Simulation summary

When gaseous MgCp(vinyl) is calculated with PBE0-D3(BJ), the shortest Mg-C bond length (center to ligand) is 2.067 Å, the longest Mg–C coordination distance at the Mg center is 2.318 Å, the IAO atomic charge at the Mg center is 1.57 e and the QTAIM atomic charge q(Mg) at the central atom is 1.64 e.
We ran ωB97X-D3(BJ) on gaseous MgCp(NCO)⁻ (doublet, anion of: (cyclopentadienyl)(isocyanato)magnesium) and found that its shortest central atom–ligand distance d(Mg–C) is 2.425 Å, its longest Mg–C distance from the central atom to a ligand is 2.522 Å, its internuclear separation R(Mg–N) is 2.004 Å and its Cp(centroid)–Mg–N angle is 122 deg.
We ran PBE0-D3(BJ) on gaseous MgCp(tBu) and found that its shortest Mg-C bond length (center to ligand) is 2.115 Å, its longest Mg–C coordination distance at the Mg center is 2.323 Å, its IAO atomic charge at the Mg center is 1.53 e and its QTAIM atomic charge q(Mg) at the central atom is 1.60 e.
When gaseous MgCpH⁺ (doublet, cation of: (cyclopentadienyl)hydridomagnesium) is calculated with ωB97X-D3(BJ), the shortest central atom–ligand distance d(Mg–C) is 2.470 Å, the longest Mg–C distance from the central atom to a ligand is 2.502 Å, the Mg–H interatomic distance (central atom to ligand) is 1.659 Å and the Cp(centroid)–Mg–H angle is 179 deg.
When gaseous Mg(EtCp) (name: (ethylcyclopentadienyl)magnesium) is calculated with ωB97X-D3(BJ), the shortest central atom–ligand distance d(Mg–C) is 2.340 Å and the longest Mg–C distance from the central atom to a ligand is 2.352 Å.
When gaseous MgCp(SH)⁻ (doublet, anion of: (cyclopentadienyl)(sulfanyl)magnesium) is calculated with ωB97X-D3(BJ), the shortest central atom–ligand distance d(Mg–C) is 2.437 Å, the longest Mg–C distance from the central atom to a ligand is 2.506 Å, the internuclear separation R(Mg–S) is 2.412 Å and the Cp(centroid)–Mg–S angle is 122 deg.
When gaseous MgCp2(NMe3) is calculated with PBE0-D3(BJ), the shortest Mg-C bond length (center to ligand) is 2.385 Å, the longest Mg–C coordination distance at the Mg center is 2.471 Å, the coordination bond length Mg-N, central atom to ligand is 2.479 Å, the IAO atomic charge at the Mg center is 1.74 e and the QTAIM atomic charge q(Mg) at the central atom is 1.73 e.
When gaseous MgCpBr⁻ (doublet, anion of: bromo(cyclopentadienyl)magnesium) is calculated with ωB97X-D3(BJ), the shortest central atom–ligand distance d(Mg–C) is 2.408 Å, the longest Mg–C distance from the central atom to a ligand is 2.536 Å, the internuclear separation R(Mg–Br) is 2.517 Å and the Br–Mg–Cp(centroid) angle is 124 deg.